Relaxed structures from a DFT study of these cases:
- an O vacancy with added 2 H near the interface of SiO2 on Si(001) (model 2)
- an O vacancy near the interface of SiO2 on Si(001) (model 2)

They can include metastable forms and reference structures, such as a clean host or a free molecule. Learned potentials proposed many of the starting structures, and made any amorphous part.

A periodic cell (H8O83Si167), relaxed in r2SCAN:
258
Lattice="12.1738 0 0 0 12.1738 0 0.0833 -0.0539 29.9199" pbc="T T T"
H 12.122 8.189 0.049
Si 9.067 6.962 0.198
Si 7.022 10.756 0.531
Si 4.102 5.255 0.66
O 7.849 7.944 0.653
Si 0.929 0.416 0.808
O 8.6 5.585 0.913
O 3.85 6.805 1.049
H 3.52 1.242 1.106
Si 10.052 3.019 1.078
Si 11.16 7.767 1.083
O 2.038 11.431 1.137
Si 4.906 1.769 1.211
Si 0.015 4.108 1.215
Si 10.903 11.653 1.251
Si 7.309 8.852 1.929
O 2.976 9.109 1.877
Si 6.139 0.062 2.204
Si 8.726 4.603 2.219
Si 1.124 2.344 2.289
Si 4.729 3.767 2.363
Si 3.531 7.659 2.405
Si 2.505 10.573 2.449
Si 9.909 1.161 2.469
Si 12.046 6.08 2.456
Si 10.986 9.666 2.458
Si 6.73 4.288 3.524
Si 5.578 8.013 3.495
Si 7.919 0.675 3.626
Si 9.022 9.202 3.612
Si 4.343 11.508 3.607
Si 2.946 3.017 3.671
Si 1.786 6.689 3.697
Si 10.261 5.474 3.81
Si 0.626 10.236 3.821
Si 11.633 1.826 3.863
Si 6.12 6.142 4.888
Si 3.666 1.176 4.966
Si 7.297 2.493 4.98
Si 2.381 4.852 5.041
Si 9.628 7.365 5.036
Si 4.928 9.726 5.008
Si 8.479 11.008 5.009
Si 10.959 3.671 5.146
Si 0.033 12.122 5.117
Si 1.21 8.443 5.161
Si 5.474 1.846 6.34
Si 4.28 5.496 6.297
Si 1.876 0.583 6.404
Si 9.099 3.053 6.416
Si 7.846 6.722 6.398
Si 11.488 7.905 6.426
Si 3.09 9.11 6.395
Si 6.691 10.377 6.397
Si 10.321 11.558 6.395
Si 0.604 4.289 6.474
Si 6.081 0.03 7.731
Si 4.868 3.677 7.706
Si 3.667 7.287 7.735
Si 9.725 1.215 7.753
Si 1.236 2.419 7.76
Si 8.487 4.891 7.758
Si 12.129 6.106 7.809
Si 7.269 8.551 7.763
Si 10.923 9.748 7.773
Si 2.462 10.941 7.758
Si 7.907 0.607 9.104
Si 11.57 1.804 9.109
Si 3.05 3.064 9.105
Si 6.672 4.265 9.116
Si 10.306 5.48 9.148
Si 1.819 6.734 9.112
Si 5.451 7.934 9.12
Si 9.097 9.145 9.123
Si 0.605 10.355 9.106
Si 4.265 11.6 9.102
Si 12.184 -0.012 10.5
Si 3.651 1.233 10.482
Si 7.276 2.41 10.463
Si 10.931 3.621 10.462
Si 2.423 4.896 10.454
Si 6.079 6.112 10.466
Si 9.711 7.336 10.482
Si 1.206 8.555 10.494
Si 4.838 9.78 10.46
Si 8.519 10.977 10.489
Si 9.105 2.982 11.814
Si 0.583 4.276 11.793
Si 4.254 5.502 11.814
Si 7.892 6.74 11.835
Si 11.528 7.959 11.846
Si 6.656 10.405 11.799
Si 1.844 0.603 11.866
Si 5.467 1.817 11.86
Si 3.024 9.207 11.85
Si 10.361 11.547 11.873
Si 1.235 2.472 13.149
Si 8.489 4.843 13.095
Si 12.092 6.093 13.138
Si 3.649 7.354 13.134
Si 9.718 1.178 13.231
Si 4.888 3.679 13.177
Si 7.286 8.627 13.15
Si 6.021 12.148 13.248
Si 10.972 9.749 13.305
Si 2.425 10.977 13.32
Si 1.775 6.739 14.39
Si 11.597 1.867 14.498
Si 3.073 3.056 14.51
Si 6.729 4.283 14.528
Si 10.247 5.449 14.487
Si 5.484 7.975 14.488
Si 7.857 0.537 14.584
Si 9.056 9.213 14.597
Si 0.614 10.37 14.739
Si 4.259 11.517 14.737
Si 2.528 4.993 15.707
Si 7.403 2.456 15.843
Si 6.318 6.225 15.798
Si 9.318 7.18 15.76
Si 10.97 3.68 15.862
Si 12.148 0.155 16.007
Si 3.666 1.29 15.963
Si 1.178 8.372 15.967
Si 4.846 9.579 16.106
Si 8.466 10.989 16.126
O 7.825 6.715 16.41
H 10.842 9.56 16.854
Si 0.663 4.476 17.041
Si 4.212 6.034 17.041
Si 11.179 8.103 16.956
Si 10.097 0.247 17.241
Si 5.577 1.99 17.192
Si 9.347 2.589 17.203
Si 3.213 8.229 17.305
Si 1.809 0.848 17.351
Si 6.74 9.953 17.531
H 0.277 5.667 17.857
O 5.349 3.347 18.066
H 2.192 11.855 18.186
O 6.035 0.856 18.256
Si 1.494 2.912 18.522
O 11.209 7.776 18.573
O 9.095 3.335 18.667
Si 4.274 4.379 18.699
O 3.01 8.534 18.912
O 2.925 3.533 19.026
Si 6.021 11.604 19.007
O 9.984 10.062 19.164
Si 7.212 8.388 19.372
Si 10.504 11.579 19.383
O 6.209 7.095 19.471
O 8.752 7.848 19.556
Si 10.219 8.533 19.606
O 4.529 11.375 19.611
O 0.52 2.851 19.82
O 12.075 11.646 19.84
O 4.859 4.907 20.112
O 7.066 11.669 20.249
Si 8.906 3.17 20.269
Si 2.953 8.325 20.52
O 9.652 -0.008 20.635
O 7.911 1.937 20.562
H 6.894 9.203 20.567
Si 5.368 6.339 20.654
O 2.325 0.005 20.806
O 10.335 2.851 20.948
Si 8.135 0.408 21.034
O 8.259 4.47 20.994
O 4.066 7.244 21.013
O 1.454 7.913 20.959
O 10.976 8.593 21.017
Si 3.667 11.269 20.971
Si 11.912 2.691 21.216
O 3.279 9.729 21.233
Si 0.75 12.051 21.173
Si 12.217 7.857 21.748
O 0.147 1.239 21.797
O 11.764 6.308 21.788
O 6.324 5.99 21.922
O 4.569 11.746 22.216
O 0.142 3.785 22.318
Si 7.346 4.78 22.31
O 0.654 10.894 22.273
H 7.962 0.251 22.48
O 6.577 3.417 22.756
Si 12.034 5.233 22.95
O 0.119 8.571 23.213
O 8.251 5.221 23.587
Si 12.224 10.157 23.562
O 1.172 5.751 23.715
Si 4.598 0.014 23.765
O 4.955 1.583 23.771
O 10.717 10.715 23.782
O 10.826 5.279 24.006
Si 6.117 2.638 24.101
O 3.139 11.903 24.406
Si 9.434 4.778 24.609
O 5.712 11.398 24.613
O 9.553 3.163 24.715
O 7.339 1.832 24.814
O 8.209 10.635 24.762
O 5.608 6.353 24.949
O 6.322 8.879 24.944
O 0.968 10.47 24.866
O 3.249 5.19 25.023
Si 9.732 11.082 25.014
O 5.518 3.74 25.109
O 9.678 0.525 25.215
Si 1.666 5.385 25.193
Si 6.728 10.392 25.339
Si 8.842 1.9 25.427
Si 4.759 5.093 25.506
Si 2.389 10.964 25.48
O 0.98 3.965 25.614
Si 6.053 7.601 25.875
O 3.322 9.7 25.869
O 9.216 5.446 26.071
O 1.293 6.612 26.189
O 10.306 10.17 26.219
O 2.915 2.44 26.58
O 7.391 7.242 26.707
O 0.452 1.545 26.81
Si 1.378 2.899 26.775
O 4.868 7.909 26.931
O 2.149 11.741 26.875
O 8.77 2.222 27.008
O 6.671 10.544 26.97
O 4.745 5.172 27.122
H 3.627 2.663 27.19
Si 8.29 6.024 27.267
Si 3.736 8.996 27.277
O 12.02 8.495 27.485
Si 1.097 7.427 27.578
Si 11.128 9.866 27.565
Si 0.904 0.22 27.664
O 7.318 4.817 27.768
O 12.006 11.2 27.848
O 2.43 8.295 27.92
O 5.439 2.926 28.08
O 1.13 3.683 28.151
Si 5.782 4.517 28.158
O 5.5 0.3 28.255
O 4.415 10.06 28.308
Si 5.83 10.873 28.347
O 9.286 0.149 28.483
Si 8.877 1.718 28.524
O 9.162 6.603 28.51
O 0.92 6.277 28.724
O 10.003 9.781 28.756
Si 5.864 1.677 29.036
O 1.273 0.74 29.157
O 7.459 1.814 29.289
Si 1.308 4.787 29.295
O 9.875 2.652 29.386
O 5.496 5.134 29.615
Si 9.391 11.093 29.574
O 2.883 4.721 29.737

A periodic cell (H8O83Si167, charge -2), relaxed in r2SCAN:
258
Lattice="12.1738 0 0 0 12.1738 0 0.0833 -0.0539 29.9199" pbc="T T T"
H 12.105 8.197 0.046
Si 9.063 6.959 0.199
Si 7.038 10.758 0.544
O 7.842 7.941 0.645
Si 4.095 5.244 0.658
Si 0.934 0.424 0.81
O 8.594 5.58 0.906
O 3.83 6.794 1.038
H 3.527 1.236 1.08
Si 10.054 3.019 1.078
Si 11.154 7.766 1.086
O 2.039 11.429 1.12
Si 4.912 1.763 1.204
Si 0.015 4.105 1.223
Si 10.909 11.656 1.248
Si 7.31 8.846 1.932
O 2.968 9.104 1.858
Si 6.139 0.059 2.208
Si 8.723 4.6 2.218
Si 1.126 2.342 2.295
Si 4.729 3.759 2.358
Si 3.522 7.655 2.397
Si 2.501 10.569 2.437
Si 9.908 1.159 2.464
Si 12.043 6.08 2.458
Si 10.98 9.667 2.455
Si 6.729 4.281 3.521
Si 5.572 8.007 3.485
Si 7.92 0.672 3.627
Si 9.019 9.197 3.612
Si 4.338 11.499 3.6
Si 2.949 3.011 3.672
Si 1.784 6.687 3.696
Si 10.256 5.471 3.809
Si 0.625 10.235 3.814
Si 11.631 1.821 3.864
Si 6.115 6.136 4.88
Si 3.662 1.165 4.963
Si 7.294 2.487 4.979
Si 2.377 4.847 5.039
Si 9.622 7.359 5.037
Si 4.922 9.719 5.002
Si 8.475 11.003 5.009
Si 10.954 3.666 5.144
Si 0.029 12.115 5.119
Si 1.204 8.443 5.156
Si 5.47 1.832 6.335
Si 4.278 5.489 6.292
Si 1.874 0.572 6.406
Si 9.096 3.044 6.415
Si 7.837 6.714 6.395
Si 11.484 7.901 6.423
Si 3.084 9.105 6.391
Si 6.685 10.368 6.392
Si 10.316 11.552 6.398
Si 0.599 4.28 6.471
Si 6.076 0.018 7.73
Si 4.862 3.662 7.693
Si 3.662 7.282 7.729
Si 9.717 1.207 7.758
Si 1.228 2.408 7.758
Si 8.481 4.882 7.754
Si 12.126 6.1 7.802
Si 7.261 8.543 7.76
Si 10.916 9.74 7.775
Si 2.46 10.931 7.764
Si 7.898 0.591 9.107
Si 11.564 1.792 9.114
Si 3.048 3.052 9.095
Si 6.664 4.245 9.103
Si 10.303 5.474 9.139
Si 1.815 6.728 9.106
Si 5.441 7.931 9.117
Si 9.087 9.134 9.122
Si 0.598 10.347 9.109
Si 4.267 11.586 9.109
Si 2.419 4.884 10.44
Si 6.064 6.093 10.438
Si 3.645 1.224 10.475
Si 7.26 2.395 10.463
Si 10.926 3.619 10.457
Si 9.707 7.325 10.478
Si 1.202 8.544 10.492
Si 4.845 9.773 10.481
Si 8.514 10.961 10.496
Si 12.17 12.149 10.51
Si 9.102 2.955 11.799
Si 0.581 4.282 11.784
Si 4.245 5.501 11.798
Si 7.87 6.711 11.801
Si 11.524 7.951 11.846
Si 6.67 10.387 11.83
Si 1.841 0.593 11.859
Si 5.452 1.793 11.869
Si 3.015 9.209 11.852
Si 10.35 11.513 11.89
Si 1.224 2.468 13.13
Si 8.463 4.818 13.058
Si 12.101 6.095 13.141
Si 3.627 7.346 13.124
Si 7.323 8.575 13.147
Si 9.681 1.152 13.223
Si 4.86 3.675 13.165
Si 6.052 -0.024 13.274
Si 10.971 9.718 13.332
Si 2.391 10.972 13.331
Si 10.228 5.412 14.431
Si 1.739 6.855 14.412
Si 5.478 7.979 14.448
Si 11.582 1.826 14.454
Si 3.029 3.106 14.509
Si 6.713 4.25 14.505
Si 7.91 0.422 14.643
Si 9.095 9.077 14.633
Si 4.243 11.531 14.714
Si 0.616 10.318 14.79
Si 2.431 5.063 15.692
Si 6.279 6.204 15.744
Si 7.405 2.409 15.809
Si 10.95 3.633 15.79
Si 3.652 1.327 15.931
Si 9.345 7.049 15.877
Si 12.152 0.158 15.987
Si 1.004 8.336 16.09
Si 4.818 9.588 16.066
Si 8.686 10.709 16.33
O 7.774 6.636 16.383
Si 0.452 4.754 16.996
Si 4.168 6.104 16.965
H 9.509 9.691 17.122
Si 10.127 0.307 17.241
Si 5.563 2.012 17.157
Si 9.343 2.57 17.177
Si 3.143 8.287 17.215
Si 1.756 1.059 17.296
Si 10.973 6.446 17.546
Si 6.706 9.957 17.469
O 5.282 3.376 18.005
H 10.071 5.449 18.226
H 2.158 0.03 18.291
O 6.013 0.916 18.274
Si 1.386 3.175 18.449
Si 4.257 4.474 18.608
O 9.08 3.212 18.695
O 11.29 7.511 18.765
O 2.849 3.733 18.944
O 3.037 8.59 18.856
O 10.748 10.088 18.935
Si 6.051 11.623 18.937
Si 7.238 8.51 19.342
Si 10.758 11.657 19.306
O 6.42 7.08 19.456
O 8.854 8.277 19.518
Si 10.435 8.634 19.528
O 4.596 11.395 19.639
O 0.542 2.986 19.829
O 0.09 11.986 19.857
O 4.897 4.966 20.022
O 7.155 11.623 20.135
Si 8.957 3.077 20.295
Si 3.014 8.364 20.451
Si 5.463 6.373 20.57
H 6.795 9.216 20.569
O 9.752 11.939 20.568
O 8.043 1.812 20.689
O 2.492 0.118 20.949
O 4.187 7.327 20.919
O 1.538 7.899 20.949
Si 8.26 0.238 20.988
O 10.395 2.815 20.983
O 8.287 4.387 20.992
O 11.067 8.733 21.02
Si 3.764 11.282 21.002
Si 0.898 0.057 21.231
Si 11.98 2.79 21.233
O 3.277 9.764 21.21
Si 0.114 7.951 21.718
O 11.757 6.43 21.821
O 0.338 1.416 21.901
O 6.358 5.971 21.881
O 0.141 3.919 22.324
Si 7.357 4.753 22.272
O 0.684 11.034 22.277
O 4.707 11.646 22.27
H 8.08 -0.031 22.419
O 6.556 3.412 22.729
Si 12.024 5.349 22.965
O 0.235 8.666 23.187
Si 0.097 10.242 23.533
O 8.246 5.185 23.572
Si 4.661 -0.008 23.788
O 4.984 1.567 23.774
O 1.161 5.843 23.755
O 10.742 10.74 23.77
O 10.816 5.358 24.026
Si 6.134 2.64 24.08
O 3.189 11.902 24.411
Si 9.438 4.793 24.598
O 9.607 3.181 24.724
O 5.751 11.428 24.715
O 7.376 1.862 24.79
O 8.243 10.623 24.787
O 5.614 6.359 24.948
O 0.975 10.555 24.872
O 3.259 5.188 25.002
O 6.334 8.888 24.964
Si 9.766 11.093 25.005
O 5.53 3.739 25.096
O 9.698 0.537 25.212
Si 1.68 5.41 25.199
Si 8.873 1.919 25.415
Si 6.77 10.388 25.38
Si 4.767 5.09 25.489
Si 2.407 10.997 25.486
O 0.987 3.988 25.605
Si 6.048 7.603 25.88
O 3.303 9.708 25.889
O 9.192 5.451 26.065
O 1.347 6.615 26.236
O 10.352 10.189 26.211
O 2.915 2.477 26.597
O 7.374 7.242 26.73
O 0.46 1.562 26.807
Si 1.373 2.925 26.772
O 4.853 7.91 26.926
O 2.184 11.783 26.882
O 8.786 2.231 26.998
O 6.731 10.509 27.014
O 4.746 5.167 27.107
H 3.623 2.689 27.214
Si 8.281 6.021 27.271
Si 3.74 9.009 27.291
O 12.043 8.506 27.492
Si 1.12 7.439 27.611
Si 11.155 9.881 27.564
Si 0.925 0.243 27.665
O 7.314 4.81 27.772
O 12.041 11.211 27.852
O 2.444 8.316 27.964
O 5.432 2.922 28.075
O 1.096 3.713 28.141
O 5.537 0.295 28.244
Si 5.776 4.513 28.152
O 4.442 10.066 28.31
Si 5.865 10.868 28.366
O 9.291 0.159 28.478
Si 8.888 1.729 28.515
O 9.161 6.597 28.509
O 10.02 9.797 28.743
O 0.93 6.294 28.758
Si 5.875 1.676 29.032
O 1.281 0.767 29.16
O 7.468 1.837 29.277
Si 1.302 4.79 29.307
O 9.887 2.659 29.379
O 5.486 5.135 29.605
Si 9.402 11.102 29.571
O 2.884 4.701 29.724

A periodic cell (H8O83Si167, charge -1, net moment 1 μB), relaxed in r2SCAN:
258
Lattice="12.1738 0 0 0 12.1738 0 0.0833 -0.0539 29.9199" pbc="T T T"
H 12.114 8.184 0.048
Si 9.065 6.952 0.204
Si 7.038 10.752 0.537
Si 4.106 5.245 0.663
O 7.847 7.937 0.652
Si 0.937 0.416 0.81
O 8.599 5.578 0.923
O 3.855 6.797 1.046
H 3.529 1.232 1.101
Si 10.059 3.013 1.085
Si 11.16 7.759 1.086
O 2.043 11.424 1.126
Si 4.913 1.76 1.21
Si 0.022 4.099 1.216
Si 10.913 11.65 1.251
Si 7.315 8.844 1.935
O 2.977 9.099 1.868
Si 6.147 0.055 2.206
Si 8.732 4.594 2.228
Si 1.133 2.338 2.293
Si 4.737 3.757 2.363
Si 3.534 7.651 2.403
Si 2.509 10.565 2.441
Si 9.918 1.154 2.472
Si 12.051 6.072 2.457
Si 10.989 9.66 2.457
Si 6.737 4.275 3.529
Si 5.582 8.003 3.494
Si 7.928 0.665 3.628
Si 9.029 9.191 3.614
Si 4.348 11.495 3.601
Si 2.956 3.007 3.673
Si 1.792 6.679 3.697
Si 10.271 5.462 3.816
Si 0.632 10.228 3.817
Si 11.643 1.815 3.867
Si 6.125 6.131 4.887
Si 3.672 1.16 4.963
Si 7.306 2.479 4.983
Si 2.388 4.841 5.043
Si 9.634 7.353 5.04
Si 4.932 9.716 5.005
Si 8.486 10.997 5.011
Si 0.042 12.109 5.122
Si 10.97 3.658 5.152
Si 1.215 8.435 5.158
Si 5.481 1.825 6.335
Si 4.286 5.484 6.298
Si 1.888 0.566 6.409
Si 9.109 3.036 6.419
Si 7.85 6.707 6.399
Si 11.496 7.893 6.427
Si 3.095 9.1 6.392
Si 6.697 10.362 6.394
Si 10.328 11.545 6.399
Si 0.616 4.271 6.481
Si 6.09 0.012 7.731
Si 4.872 3.654 7.694
Si 3.67 7.279 7.733
Si 9.733 1.198 7.762
Si 1.249 2.398 7.769
Si 8.495 4.874 7.757
Si 12.139 6.093 7.808
Si 7.272 8.537 7.762
Si 10.93 9.734 7.777
Si 2.475 10.925 7.766
Si 7.913 0.581 9.108
Si 11.581 1.782 9.12
Si 3.07 3.041 9.11
Si 6.674 4.234 9.1
Si 10.315 5.466 9.144
Si 1.826 6.724 9.113
Si 5.451 7.926 9.12
Si 9.101 9.126 9.122
Si 0.614 10.341 9.109
Si 4.284 11.578 9.112
Si 2.434 4.88 10.443
Si 6.07 6.081 10.431
Si 3.67 1.208 10.492
Si 7.275 2.385 10.461
Si 10.944 3.61 10.461
Si 9.721 7.319 10.48
Si 1.214 8.545 10.5
Si 4.856 9.767 10.485
Si 8.53 10.952 10.497
Si 12.195 12.14 10.515
Si 9.11 2.956 11.795
Si 0.597 4.281 11.787
Si 4.259 5.495 11.801
Si 7.88 6.688 11.787
Si 6.69 10.364 11.834
Si 1.861 0.585 11.874
Si 5.484 1.781 11.885
Si 11.533 7.952 11.851
Si 3.027 9.208 11.861
Si 10.371 11.498 11.887
Si 1.247 2.471 13.13
Si 8.474 4.812 13.061
Si 12.122 6.1 13.139
Si 3.641 7.343 13.125
Si 7.311 8.534 13.141
Si 9.742 1.157 13.207
Si 4.874 3.665 13.166
Si 6.066 12.113 13.294
Si 10.981 9.718 13.352
Si 2.406 10.965 13.351
Si 10.238 5.439 14.416
Si 1.759 6.854 14.412
Si 11.607 1.853 14.463
Si 3.049 3.098 14.513
Si 6.722 4.241 14.504
Si 5.485 7.953 14.466
Si 7.945 0.499 14.617
Si 9.079 9.054 14.615
Si 4.261 11.51 14.749
Si 0.621 10.326 14.813
Si 2.465 5.063 15.686
Si 10.969 3.676 15.782
Si 6.29 6.181 15.768
Si 3.659 1.319 15.941
Si 7.417 2.436 15.863
Si 9.348 7.049 15.886
Si 12.154 0.184 15.998
Si 1.042 8.339 16.095
Si 4.87 9.565 16.098
Si 8.595 10.896 16.209
O 7.789 6.617 16.401
H 9.903 10.185 16.565
Si 0.486 4.779 16.977
Si 4.187 6.079 16.992
Si 5.555 1.997 17.188
Si 9.362 2.672 17.204
Si 3.174 8.271 17.244
Si 10.146 0.424 17.282
Si 1.755 1.075 17.304
Si 11.045 6.499 17.517
Si 6.777 9.938 17.515
O 5.261 3.334 18.067
H 10.152 5.515 18.228
H 2.116 0.048 18.314
O 6.022 0.865 18.256
Si 1.371 3.192 18.44
Si 4.245 4.455 18.649
O 9.075 3.353 18.691
O 11.364 7.59 18.714
O 3.039 8.565 18.878
O 10.406 10.075 18.89
O 2.822 3.739 18.979
Si 6.041 11.598 18.975
Si 10.643 11.617 19.325
Si 7.292 8.435 19.368
O 6.368 7.08 19.479
O 8.879 8.05 19.511
Si 10.409 8.595 19.519
O 4.56 11.353 19.605
O 0.456 2.983 19.766
O 12.175 11.796 19.864
O 4.88 4.954 20.058
O 7.079 11.642 20.225
Si 8.92 3.139 20.283
Si 2.998 8.349 20.476
O 7.981 1.862 20.572
Si 5.434 6.363 20.611
H 6.93 9.203 20.581
O 9.679 11.983 20.589
O 2.423 0.079 20.858
Si 8.196 0.32 21.004
O 10.34 2.819 20.98
O 8.261 4.428 21.015
O 4.16 7.312 20.958
O 1.523 7.882 20.962
O 11.095 8.777 20.972
Si 3.717 11.276 20.974
Si 0.841 -0.001 21.198
Si 11.932 2.785 21.192
O 3.26 9.754 21.221
Si 0.096 7.955 21.721
O 0.276 1.385 21.805
O 11.71 6.444 21.817
O 6.332 5.977 21.918
O 4.642 11.696 22.23
O 0.127 3.917 22.266
Si 7.339 4.764 22.31
O 0.696 11.041 22.32
H 8.04 0.153 22.452
O 6.562 3.404 22.75
Si 12.005 5.337 22.939
O 0.201 8.666 23.186
O 8.23 5.202 23.601
Si 0.086 10.24 23.559
O 1.146 5.821 23.726
Si 4.631 -0.006 23.767
O 4.966 1.567 23.774
O 10.733 10.748 23.781
O 10.805 5.322 24.008
Si 6.115 2.634 24.1
O 3.168 11.892 24.404
Si 9.43 4.784 24.61
O 9.576 3.17 24.722
O 5.736 11.404 24.653
O 7.348 1.851 24.82
O 8.229 10.622 24.771
O 0.968 10.527 24.897
O 3.242 5.207 24.998
O 5.609 6.349 24.956
O 6.33 8.876 24.952
Si 9.747 11.091 25.014
O 5.502 3.736 25.101
O 9.678 0.532 25.225
Si 1.66 5.41 25.183
Si 8.851 1.913 25.43
Si 6.751 10.383 25.355
Si 4.746 5.091 25.497
Si 2.405 10.986 25.494
O 0.973 3.986 25.596
Si 6.053 7.597 25.879
O 3.315 9.706 25.889
O 9.21 5.444 26.078
O 1.31 6.62 26.207
O 10.329 10.18 26.216
O 2.922 2.483 26.54
O 7.387 7.241 26.718
O 0.464 1.559 26.805
Si 1.381 2.92 26.755
O 4.865 7.907 26.932
O 2.185 11.778 26.887
O 8.782 2.234 27.011
O 6.7 10.523 26.988
O 4.724 5.161 27.115
H 3.625 2.643 27.178
Si 8.282 6.017 27.272
Si 3.742 8.999 27.29
O 12.036 8.504 27.492
Si 1.109 7.433 27.595
Si 11.148 9.878 27.563
Si 0.922 0.239 27.664
O 7.303 4.81 27.756
O 12.032 11.211 27.841
O 2.441 8.299 27.945
O 5.43 2.915 28.073
O 1.139 3.699 28.135
Si 5.767 4.508 28.148
O 5.524 0.293 28.251
O 4.434 10.057 28.316
Si 5.853 10.865 28.357
O 9.289 0.156 28.485
Si 8.884 1.725 28.525
O 9.155 6.587 28.517
O 0.927 6.282 28.738
O 10.02 9.793 28.75
Si 5.87 1.674 29.034
O 1.279 0.757 29.16
O 7.463 1.829 29.285
Si 1.312 4.785 29.297
O 9.883 2.654 29.39
O 5.491 5.126 29.606
Si 9.402 11.098 29.575
O 2.884 4.711 29.743
